First-principles data

We ran r2SCAN+D3(BJ) on a sheet of BiSbSeTe2 (P2/m) (1 layer) and found that its average nearest-neighbor distance ⟨dNN⟩ is 2.995 Å, its vertical height h between the lowest and highest atoms is 7.188 Å, its unit-cell edge length a is 4.234 Å and its unit-cell edge length b is 7.349 Å.
We ran PBE on the (010) surface of IrNiSi2 (Pmc21) (17.9 Å film) and found that its average nearest-neighbor distance ⟨dNN⟩ is 2.335 Å, its slab thickness d between the centres of the outermost atoms is 16.79 Å and its shortest interatomic contact is 2.312 Å.
When a free-standing 2D crystal of O3I (#2) (1 layer) is calculated with PBE+D3(BJ), the average nearest-neighbor distance ⟨dNN⟩ is 1.870 Å, the vertical height h between the lowest and highest atoms is 2.528 Å, the unit-cell edge length a is 8.886 Å and the unit-cell edge length b is 10.38 Å.
When the (100) facet of ordered Ga0.5Al0.5P (#115) (5.8 Å film) is calculated with PBE, the average nearest-neighbor distance ⟨dNN⟩ is 2.358 Å, the slab thickness d between the centres of the outermost atoms is 4.311 Å and the shortest interatomic contact is 2.331 Å.
When a free-standing 2D crystal of PbCdI4 (#10) (1 layer) is calculated with PBE+D3(BJ), the average nearest-neighbor distance ⟨dNN⟩ is 3.063 Å, the vertical height h between the lowest and highest atoms is 3.719 Å, the unit-cell edge length a is 4.362 Å and the unit-cell edge length b is 7.726 Å.
When the (11-20) facet of ordered Ga0.5Al0.5Sb (#160) (4.4 Å film) is calculated with PBE, the average nearest-neighbor distance ⟨dNN⟩ is 2.645 Å, the slab thickness d between the centres of the outermost atoms is 2.798 Å and the shortest interatomic contact is 2.642 Å.
When the (11-20) facet of In3AsSb2 (#156) (6.8 Å film) is calculated with PBEsol, the average nearest-neighbor distance ⟨dNN⟩ is 2.730 Å, the slab thickness d between the centres of the outermost atoms is 5.209 Å and the shortest interatomic contact is 2.618 Å.
When the (001) facet of E-phase TiNiSi (7.0 Å film) is calculated with PBE, the average nearest-neighbor distance ⟨dNN⟩ is 2.395 Å, the slab thickness d between the centres of the outermost atoms is 5.701 Å and the shortest interatomic contact is 2.277 Å.
When the (0001) facet of C40 niobium disilicide (4.4 Å film) is calculated with PBE, the average nearest-neighbor distance ⟨dNN⟩ is 2.587 Å, the slab thickness d between the centres of the outermost atoms is 2.307 Å and the shortest interatomic contact is 2.587 Å.
When the (001) facet of Si2C3 (#12) (12.7 Å film) is calculated with PBEsol, the average nearest-neighbor distance ⟨dNN⟩ is 1.674 Å, the slab thickness d between the centres of the outermost atoms is 12.76 Å and the shortest interatomic contact is 1.363 Å.
When the (100) surface of TaAs (I41md) (5.1 Å film) is calculated with LDA, the average nearest-neighbor distance ⟨dNN⟩ is 2.540 Å, the slab thickness d between the centres of the outermost atoms is 3.736 Å and the shortest interatomic contact is 2.428 Å.
We ran PBEsol on the (11-20) facet of Li5Mg (#187) (7.7 Å film) and found that its average nearest-neighbor distance ⟨dNN⟩ is 2.983 Å, its slab thickness d between the centres of the outermost atoms is 6.662 Å and its shortest interatomic contact is 2.959 Å.
When the (10-11) facet of Ni2Cu3 (#166) (4.3 Å film) is calculated with PBEsol, the average nearest-neighbor distance ⟨dNN⟩ is 2.371 Å, the slab thickness d between the centres of the outermost atoms is 3.349 Å and the shortest interatomic contact is 2.340 Å.
We ran PBEsol on the (11-20) facet of Al3As2Sb (#156) (8.3 Å film) and found that its average nearest-neighbor distance ⟨dNN⟩ is 2.479 Å, its slab thickness d between the centres of the outermost atoms is 7.258 Å and its shortest interatomic contact is 2.432 Å.
When a free-standing 2D crystal of ordered Sn0.5Ge0.5Se0.5Te0.5 (#6) (2 layers) is calculated with r2SCAN+rVV10, the average nearest-neighbor distance ⟨dNN⟩ is 2.669 Å, the vertical height h between the lowest and highest atoms is 8.408 Å and the mean interlayer distance is 5.551 Å.
We ran PBEsol on the (001) facet of ZrO2 (zirconia) (#62) (14.5 Å film) and found that its average nearest-neighbor distance ⟨dNN⟩ is 1.990 Å, its slab thickness d between the centres of the outermost atoms is 13.01 Å and its shortest interatomic contact is 1.938 Å.
We ran PBEsol on the (10-10) facet of HfZr2N3 (#164) (8.3 Å film) and found that its average nearest-neighbor distance ⟨dNN⟩ is 2.140 Å, its slab thickness d between the centres of the outermost atoms is 7.037 Å and its shortest interatomic contact is 2.020 Å.
We ran PBEsol on the (001) facet of Fe2CoNi (#63) (4.0 Å film) and found that its average nearest-neighbor distance ⟨dNN⟩ is 2.339 Å, its slab thickness d between the centres of the outermost atoms is 2.155 Å and its shortest interatomic contact is 2.329 Å.
We ran PBE on the (11-20) facet of Ga2PBi (#160) (8.4 Å film) and found that its average nearest-neighbor distance ⟨dNN⟩ is 2.483 Å, its slab thickness d between the centres of the outermost atoms is 7.568 Å and its shortest interatomic contact is 2.377 Å.
We ran PBE+D3(BJ) on a free-standing 2D crystal of ordered Cd0.5Zn0.5Cl2 (#10) (1 layer) and found that its average nearest-neighbor distance ⟨dNN⟩ is 2.515 Å, its vertical height h between the lowest and highest atoms is 2.885 Å, its unit-cell edge length a is 3.691 Å and its unit-cell edge length b is 6.450 Å.
We ran PBEsol on the (110) facet of B2 AuMg (#221) (13.8 Å film) and found that its average nearest-neighbor distance ⟨dNN⟩ is 2.790 Å, its slab thickness d between the centres of the outermost atoms is 11.63 Å and its shortest interatomic contact is 2.737 Å.
We ran PBEsol on the (10-10) facet of hexagonal Laves phase TaCr2 (4.2 Å film) (remark: doubtful) and found that its average nearest-neighbor distance ⟨dNN⟩ is 2.363 Å, its slab thickness d between the centres of the outermost atoms is 2.459 Å and its shortest interatomic contact is 2.143 Å.
When the (010) facet of GeSiN2O (#8) (7.5 Å film) is calculated with PBE, the average nearest-neighbor distance ⟨dNN⟩ is 1.698 Å, the slab thickness d between the centres of the outermost atoms is 7.174 Å and the shortest interatomic contact is 1.627 Å.
When a (100)-oriented slab of TaWGe2Si2 (about 8 Å thick (on the ordered crystal's own axes), with Sn for the outermost Ge) is calculated with PBE, the average nearest-neighbor distance ⟨dNN⟩ is 2.660 Å, the vertical height h between the lowest and highest atoms is 8.146 Å and the substituent–host nearest-neighbor distance in the film is 3.053 Å.